Calculated properties

formula	symmetry	case	theory	remark	isotropic hyperfine coupling constant of ⁶⁷Zn [MHz]	Zn-67 anisotropic HFCC A$_{dip}$ (A∥ = A$_{iso}$ + 2A_dip) [MHz]
wurtzite ZnO	P63mc	vacancy of O, charge +1, spin 1/2, about C3v symmetry, nucleus: Zn with 4 O at 1.96 to 2.01 Å, 5.26 Å from the atom with the most spin, mean of 3 alike	r2SCAN on HSE06 geometries	this charge is never the stable one; the isotropic part lacks core polarization	2.12	0.31
monoclinic InGaZnO$_{4}$ (indium gallium zinc oxide)	P2/m	Hf incorporated on the In sublattice adjacent to a native O interstitial, Ga and Zn ordered in rows, charge 0, spin 1/2, on the In site with 6 O at a mean 2.19 Å, about Cs symmetry, nucleus: Zn with 6 O at 2.02 to 2.26 Å, 2.07 Å from the atom with the most spin	HSE	this charge is never the stable one; the isotropic part lacks core polarization	-23.0	0.72
c-elemental silicon	-	substitutional Ge dopant adjacent to a substitutional Zn dopant, charge +1, spin 3/2, about C3v symmetry, nucleus: Zn with 3 Si at 2.44 to 2.45 Å and 1 Ge at 2.49 Å, part of the defect and with the most spin	HSE	the ground state is unsure; probably depends on the cell's size; sensitive to the k-mesh; the isotropic part lacks core polarization	-20.0	-0.10